Relaxed structures from a DFT study of a free-standing 1.51 nm diameter [001] nanowire of TiSi2 (Cmcm); 45 atoms per repeat

They can include metastable forms, forms that only their symmetry keeps from distorting, and reference structures, such as a clean host or a free molecule. Many lattices were held, and may come from another functional.

A wire (30 Si and 15 Ti atoms), relaxed in PBEsol:
45
Lattice="3.5661 0 0 0 26.3 0 0 -13.15 22.7765" pbc="T F F"
Ti 0.892 6.575 4.126
Si 2.675 4.7 4.425
Si 2.675 8.45 4.425
Si 0.892 4.757 5.953
Si 0.892 8.393 5.953
Ti 2.675 6.575 6.581
Ti 2.675 3.138 6.698
Ti 2.675 10.012 6.698
Si 0.892 6.575 8.532
Si 2.675 1.311 8.59
Si 0.892 2.971 8.575
Si 2.675 4.811 8.594
Si 2.675 8.339 8.594
Si 0.892 10.179 8.575
Si 2.675 11.839 8.59
Ti 0.892 4.836 10.54
Ti 0.892 8.314 10.54
Ti 0.892 1.34 10.631
Ti 0.892 11.81 10.631
Si 2.675 3.079 11.059
Si 2.675 6.575 11.073
Si 2.675 10.071 11.059
Si 2.675 -0.551 11.29
Si 2.675 13.701 11.29
Si 0.892 3.106 12.699
Si 0.892 6.575 12.654
Si 0.892 10.044 12.698
Si 0.892 -0.53 12.779
Si 0.892 13.68 12.779
Ti 2.675 1.408 13.203
Ti 2.675 4.849 13.203
Ti 2.675 8.301 13.203
Ti 2.675 11.742 13.203
Si 0.892 1.343 15.233
Si 2.675 3.035 15.224
Si 0.892 4.828 15.158
Si 2.675 6.575 15.187
Si 0.892 8.322 15.158
Si 2.675 10.115 15.224
Si 0.892 11.808 15.232
Ti 0.892 3.203 17.106
Ti 0.892 6.575 17.122
Ti 0.892 9.947 17.105
Si 2.675 4.815 17.64
Si 2.675 8.335 17.64

A wire (30 Si and 15 Ti atoms), relaxed in r2SCAN:
45
Lattice="3.5661 0 0 0 26.3 0 0 -13.15 22.7765" pbc="T F F"
Ti 0.892 6.575 4.019
Si 2.675 4.685 4.318
Si 2.675 8.465 4.318
Si 0.892 4.753 5.823
Si 0.892 8.397 5.823
Ti 2.675 6.575 6.525
Ti 2.675 3.158 6.664
Ti 2.675 9.992 6.664
Si 2.675 1.295 8.504
Si 0.892 6.575 8.498
Si 2.675 11.855 8.504
Si 0.892 2.95 8.552
Si 2.675 4.813 8.567
Si 2.675 8.337 8.567
Si 0.892 10.2 8.552
Ti 0.892 4.814 10.527
Ti 0.892 8.337 10.527
Ti 0.892 1.282 10.604
Ti 0.892 11.868 10.604
Si 2.675 3.038 11.074
Si 2.675 6.575 11.086
Si 2.675 10.112 11.074
Si 2.675 -0.557 11.36
Si 2.675 13.707 11.36
Si 0.892 6.575 12.644
Si 0.892 3.07 12.684
Si 0.892 10.08 12.684
Si 0.892 -0.652 12.796
Si 0.892 13.802 12.796
Ti 2.675 4.83 13.221
Ti 2.675 8.32 13.221
Ti 2.675 1.373 13.26
Ti 2.675 11.778 13.26
Si 0.892 4.826 15.183
Si 2.675 6.575 15.216
Si 0.892 8.324 15.183
Si 0.892 1.356 15.311
Si 2.675 3.027 15.265
Si 2.675 10.123 15.265
Si 0.892 11.794 15.311
Ti 0.892 3.233 17.165
Ti 0.892 6.575 17.169
Ti 0.892 9.917 17.165
Si 2.675 4.82 17.779
Si 2.675 8.329 17.779

A wire (30 Si and 15 Ti atoms, net moment 1.2 μB), relaxed in r2SCAN:
45
Lattice="3.5661 0 0 0 26.3 0 0 -13.15 22.7765" pbc="T F F"
Ti 0.892 6.575 4.018
Si 2.675 4.684 4.319
Si 2.675 8.466 4.319
Si 0.892 4.753 5.823
Si 0.892 8.397 5.823
Ti 2.675 6.575 6.524
Ti 2.675 3.157 6.664
Ti 2.675 9.993 6.664
Si 2.675 1.295 8.505
Si 0.892 6.575 8.497
Si 2.675 11.855 8.505
Si 0.892 2.949 8.553
Si 2.675 4.813 8.567
Si 2.675 8.337 8.567
Si 0.892 10.201 8.553
Ti 0.892 4.815 10.527
Ti 0.892 8.336 10.527
Ti 0.892 1.285 10.606
Ti 0.892 11.865 10.606
Si 2.675 3.041 11.077
Si 2.675 6.575 11.087
Si 2.675 10.109 11.077
Si 2.675 -0.574 11.351
Si 2.675 13.724 11.351
Si 0.891 6.575 12.644
Si 0.892 3.073 12.691
Si 0.892 10.077 12.691
Si 0.892 -0.629 12.785
Si 0.892 13.779 12.785
Ti 2.675 4.832 13.225
Ti 2.675 8.318 13.225
Ti 2.675 1.374 13.256
Ti 2.675 11.776 13.256
Si 0.892 4.824 15.187
Si 2.675 6.575 15.219
Si 0.892 8.326 15.187
Si 0.892 1.357 15.315
Si 2.675 3.021 15.272
Si 2.675 10.129 15.272
Si 0.892 11.793 15.315
Ti 0.892 3.222 17.177
Ti 0.892 6.575 17.175
Ti 0.892 9.928 17.177
Si 2.675 4.825 17.754
Si 2.675 8.325 17.754
